Simulation summary

low-density a-InGaZnO$_{4}$ (ρ = 5.53 g/cm³), O atom (bonded to 1 In, 1 Ga and 1 Zn; 2.86 Å from the defect) at an O vacancy holding one H (charge -1; as H on metal; the missing O was bonded to 1 In and 2 Ga; nearest metals Ga at 1.6 Å, In at 2.1 Å, Ga at 2.5 Å, Zn at 3.4 Å and In at 3.5 Å); r2SCAN (remark: not checked against measurements; a learned potential made the glass; metals trap two of the electrons, and in HSE06 such forms are almost never as stable as charge +1; includes a lasting rearrangement of the glass; without the cell's charged background, about 0.2 eV higher per unit of positive charge; with the core hole its sign may differ); initial-state chemical shift of the O 1s binding energy from its mean in the defect-free film -0.20 eV; initial-state O 1s core-level binding energy shift relative to the same atom in the defect-free structure -0.05 eV